DFT results

hybrid DFT (HSE06) run on ordered Ga0.75Al0.25P (P-43m), substitutional Cr on the Al site (Cr_Al), alloy with an ordered atomic arrangement finished: distance from the Cr atom to its nearest neighbour, P (charge -2) = 2.40 Å, displacement of the Cr atom from the lattice site (charge -2) = 0.00 Å